First-principles data

Ta6Nb5 (C2/m) was studied in DFT-r2SCAN, where its magnetic moment equals 0.00 μB/atom.
GaZn₂Ca (Amm2) was studied in DFT-r2SCAN, where its volume equals 18.9 Å³/atom.
Within DFT-r2SCAN, the (001) surface plane of ordered Mg₀.₂₅Hg₀.₂₅Zn₀.₅Se (I4̄2m) is found to have a surface energy of 0.51 J/m2.
Within DFT-r2SCAN, SnNiCdO₄ (Imma) is found to have a volume of 12.5 Å³/atom.
Within r2SCAN+rVV10, ordered Mg₀.₄Hg₀.₂Zn₀.₄Se (C2) is found to have a shear modulus of 20 GPa and a Young's modulus of 54 GPa.
Ba3CaZn2 (P4mm) was studied in r2SCAN+rVV10 (remark: the magnetic order is undecided), where its magnetic moment equals 0.04 μB/atom.
NdVO4 (I41/amd) was studied in DFT-r2SCAN (remark: 4f moments left out), where its magnetic moment equals 0.00 μB/atom.
Within DFT-r2SCAN, the (012) surface plane of In₂Pd₂Y (P2₁/m) is found to have a surface energy of 1.12 J/m2.
Zn₂CaP₂ (P3̄m1) was studied in QSGW with the vertex, where its band gap by QSGW with the vertex equals 1.86 eV and its least direct gap by QSGW with the vertex equals 2.15 eV.
Within r2SCAN+rVV10, Bi₂AuPd₈ (C2/m) is found to have a bulk modulus of 149 GPa.
Within DFT-r2SCAN, the (110) surface plane of RuZnO₄ (P2/c) is found to have a surface energy of 0.66 J/m2.
Within DFT-r2SCAN, CdAgY₂ (P4/mmm) is found to have a volume of 24.9 Å³/atom.
Within DFT-r2SCAN, a single sulfur impurity atom in TiHf₂C₃ (P3̄m1) is found to have a heat of solution of S on C's site of -2.06 eV, a heat of solution of S on C's site at saturation of 0.67 eV and a change of volume by one atom of S on C's site of 9.6 Å³.
Within DFT-HSE06, GaSiO3 (P43212) is found to have a theoretical least direct gap of 4.75 eV.
Within DFT-HSE06, Nb₂P₃O₁₂ (R3̄c) is found to have a theoretical band gap of 0.00 eV.
CoTi₃N (Cmcm) was studied in DFT-r2SCAN (remark: the magnetic order is undecided), where its magnetic moment equals 0.00 μB/atom.
Within DFT-r2SCAN, ordered HgSe₀.₈S₀.₂ (R3m) is found to have a shear modulus of 14 GPa and a Young's modulus of 37 GPa.
The (103) surface plane of Sn₇Be₈ZrAs₁₆ (I4̄) was studied in DFT-r2SCAN (remark: may be polar), where its surface energy equals 0.90 J/m2.
Within DFT-PBEsol, Ca₈Ge₇AsO₂₄ (P1̄) is found to have a density of 5.07 g/cm³, an energy above competing phases of 80 meV/atom and a states at Fermi level of 0.10 per eV per atom.
Within r2SCAN+rVV10, ordered Mg₀.₅Zn₀.₅O (Pna2₁) is found to have a formation energy of -2.28 eV/atom.
Within r2SCAN+rVV10, Li₂SiF₆ (P321) is found to have a magnetic moment of 0.00 μB/atom.
SnLa₄O₈ (C2/m) was studied in r2SCAN+U+rVV10, where its theoretical band gap equals 2.91 eV.
Within DFT-HSE06, Sb₄O₁₆NP₃ (Cm) is found to have a theoretical band gap of 3.93 eV.
The (101̄2) surface plane of PdTi₂N (P6₃/mmc) was studied in DFT-r2SCAN, where its surface energy equals 1.98 J/m2.
Within DFT-r2SCAN, MgNa₂GeO₄ (Pc) is found to have a shear modulus of 33 GPa and a Young's modulus of 86 GPa.
Within DFT-r2SCAN, cubic perovskite BiBaO₃ is found to have a formation energy of -1.97 eV/atom.
NbMgLiO₄ (P4₃22) was studied in DFT-r2SCAN, where its theoretical band gap equals 4.37 eV.
β-ZnP2 (P21/c) was studied in r2SCAN+rVV10, where its formation energy equals -0.31 eV/atom. In the lab, ZnP2 (tetragonal, P41212) shows a formation enthalpy of -101.7 kJ/mol (298 K).
H₁₂O₄HfRuF₁₂ (P1̄) was studied in r2SCAN+rVV10, where its formation energy equals -1.92 eV/atom.
Within r2SCAN+rVV10, against HSE06's band edges, P on S's site in Sb16Se21S3 (P-1) is found to have a defect's donor level, below the conduction-band bottom of 1.05 eV, a defect's acceptor level, above the valence-band top of 0.42 eV and a defect's deepest level, from the nearer band edge of 0.42 eV.
The (112̄1) surface plane of CdSc₆Te₂ (P6̄2m) was studied in r2SCAN+rVV10, where its surface energy equals 1.21 J/m2.
In₃CdAsTe₄ (P1) was studied in r2SCAN+rVV10, where its shear modulus equals 17 GPa and its Young's modulus equals 44 GPa.